Calculated properties

Calculations on silver copper iodide (Ag4CuI5) in P4/n with r2SCAN+rVV10 yield a lowest phonon frequency among zone-center optical and cell-doubling modes (dispersion-corrected r2SCAN) of -22 cm⁻¹.
Calculations on the (101) surface of Ca2ScTaO6 in P21/m with r2SCAN yield a specific surface energy of 1.34 J m⁻².
With r2SCAN, we obtain for B2O6ScTi in P2/c (temperature: 300, grain: 20) (remark: without scattering by spins) a lattice contribution to the thermal conductivity at 300 K, maximized over direction (Boltzmann equation, r2SCAN functional) of 13.93 W/m·K, a mean κ_lat at 300 K with no phonon–isotope scattering (r2SCAN phonon BTE) of 13.09 W/m·K, a r2SCAN phonon thermal conductivity in the a direction at 300 K from Boltzmann transport theory of 13.36 W/m·K, a component of the lattice thermal conductivity tensor along b at 300 K (DFT-r2SCAN, BTE) of 12.60 W/m·K and a phonon thermal conductivity along the c axis at 300 K from r2SCAN Boltzmann transport calculations of 12.50 W/m·K.
With r2SCAN, we obtain for O2Si in P2_1 (remark: the crystal is unstable) a −ΔE_rxn with H2O(s) of 7.54 eV per molecule.
Calculations on a (101) slab of lead selenide (PbSe3) in P2_1/m with r2SCAN+rVV10 yield a specific surface energy of 0.24 J m⁻².
Calculations on zinc tungsten nitride (Zn3WN4) in P-43m with HSE06 yield an E_f of -0.26 eV per atom.
Calculations on Ba6Gd2O18Te3 in P-3 (temperature: 300) with Boltzmann equation in the hybrid HSE06 (remark: without scattering by spins) yield a HSE06 Boltzmann-transport lattice thermal conductivity κl along the poorest-conducting direction at 300 K of 0.84 W/m·K and a ratio of largest to smallest principal lattice thermal conductivity at 300 K from the phonon Boltzmann equation at the HSE06 level of 1.34.
With r2SCAN+rVV10, we obtain for MgZnSi2P4 in Pc an average volume per atom of 19.8 Å^3/atom.
With rev-vdW-DF2, we obtain for In4Ta4MoSe10 in R3m an average volume per atom of 23.3 Å^3/atom.
With DD-r2SCANH with spin-orbit coupling, we obtain for CsGeH3 in R3m a DD-r²SCANH Eg(min. direct) − Eg(fundamental) of 0.00 eV.
With r2SCAN, we obtain for tantalum niobium carbide (TaNbC2) in R-3m an α²F-weighted log-average phonon energy from r2SCAN of 22.9 meV, a defect-free London length λL of 38 nm, a r2SCAN superconducting coherence length in the clean limit of 45 nm, a spread of SC gap Δ(k) over the FS, r2SCAN of 28 % and a twice the first moment of the Eliashberg function α²F(ω) in r2SCAN of 1257 meV².
With r2SCAN+U with independent particles and HSE06's gap, where absorption reaches 1 per μm, we obtain for Nb2V4O9 in P-3c1 (gap: HSE06, wavelength: 633, thickness: 200) (remark: by direct transitions alone, 0.05 eV above the indirect gap) an absorption onset (α = 1 μm⁻¹) of 1.41 eV.
With phonons alone in r2SCAN, at 300 K, we obtain for magnesium copper aluminum germanide (Mg2Cu3Al8Ge2) in I4/mmm (spin-orbit: if heavy) an intrinsic (phonon-limited) resistivity ρe-ph at T = 300 K (r²SCAN plus SOC correction, if any) of 24.05 μΩ·cm and a conduction-electron mean free path at 300 K calculated with r2SCAN plus any correction for spin-orbit interaction of 9.6 nm.
With r2SCAN, we obtain for calcium nickel germanide (CaNiGe2) in Cmcm a ρph(300 K) along the best-conducting direction (r2SCAN) of 16.22 μΩ·cm, a r2SCAN electrical resistivity anisotropy ratio (max/min) of 2.06, an electrical resistivity due to phonon scattering at 77 K, calculated with Ziman's formula and the r2SCAN functional of 3.80 μΩ·cm, a phonon-limited (1/ρ)(dρ/dT) at T = 300 K from r2SCAN of 0.356 % per K, a Drude momentum relaxation time at T = 300 K calculated with r²SCAN of 9.4 fs and a r2SCAN plasma frequency of 4.88 eV.
Calculations on PtSnO3 in R-3 (temperature: 300) with r2SCAN+rVV10 yield a mean κ_lat at 300 K with no phonon–isotope scattering (r2SCAN phonon BTE) of 23.61 W/m·K, a 4-phonon to total scattering rate ratio for heat-carrying modes (phonon BTE, r2SCAN, 300 K) of 3.0 % and a phonon MFP at 50% of cumulative κL at 300 K from the Boltzmann transport equation with r2SCAN of 161.6 nm.
Calculations on osmium iridium silicide (Os11IrSi12) in P4/mmm with r2SCAN, Reuss's bound at 300 K yield a BR (300 K, r2SCAN) of 302.6 GPa.
Calculations on Al4GeO8 in P42/nnm with HSE06 yield a calculated min. direct gap of 5.79 eV and a calculated band gap including spin-orbit coupling of 5.78 eV.
Calculations on BaAg8 in I4/m with r2SCAN yield a magnetic moment of 0.00 Bohr magnetons per atom.
With PBEsol, we obtain for Co4FeGaScZn in I4_1md an E_f of -0.23 eV per atom.
Calculations on mercury zinc telluride (HgZn2Te3) in Cc with r2SCAN+rVV10 yield a compression modulus of 49 GPa.
Calculations on a (01-12) slab of scandium aluminum carbide (ScAl2C2) in P-3m1 with r2SCAN+D4 yield an electron work function of 3.60 eV.
Calculations on uvarovite (Ca3Cr2O12Si3) with r2SCAN yield a magnetic moment of 0.00 Bohr magnetons per atom.
Calculations on Pb3Rh2Se3 in R-3 with r2SCAN+rVV10 yield a magnetic moment of 0.00 Bohr magnetons per atom.
Calculations on chalcopyrite As2SiZn in I-42d with r2SCANh yield a magnetic moment of 0.00 Bohr magnetons per atom.
With r2SCAN, we obtain for CsKTiMoN4 in Pca21 a calculated min. direct gap of 1.79 eV.
With r2SCAN+rVV10, we obtain for OSSc2 in P6_3/mmc an optical transmission window width above the lowest-energy plasmon of 0.00 eV, a width of the photon-energy interval showing hyperbolic behaviour of 0.00 eV, a C* (CIE L*C*h) of 7, a L* of 84, an a* of -2 and a b* component in CIE L*a*b* color space of 6.
Calculations on AlBW MAB phase with r2SCAN+rVV10 yield a compression modulus of 248 GPa.
Calculations on BiGaO7SbY in Ima2 with r2SCAN yield a calculated energy gap of 3.38 eV.
With r2SCAN, we obtain for scandium sulfide (Sc4S3) in R-3m a compression modulus of 91 GPa.
With HSE06, we obtain for CsF6OW in Cm a calculated min. direct gap of 3.88 eV.
Calculations on the Sr-Pd-Al compound SrPd2Al2 in I4/mmm with r2SCAN yield a volumetric mass density of 5.72 g/cm3, a decomposition energy (negative if stable) of 58 meV atom⁻¹, an atomisation energy per atom of 4.16 eV per atom and a density of states at the Fermi level of 0.51 per eV per atom.
With r2SCAN, we obtain for the (112) surface of ScAu3 in I4/mmm a specific surface energy of 0.98 J m⁻².